At the DFT-HSE06 level, a S-on-O substitution adjacent to a Zr-on-Hf substitution in baddeleyite-type hafnium oxide (charge -1, spin 1/2, on the O site with 3 Hf at a mean 2.08 Å, about C1 symmetry, nucleus: Hf with 6 O at 2.04 to 2.34 Å and 1 S at 2.37 Å, 4.47 Å from the atom with the most spin) shows a net spin within the atom's Voronoi cell of 0.004 electrons and a d-projected spin magnetization within the atom's PAW sphere of 0.002 electrons.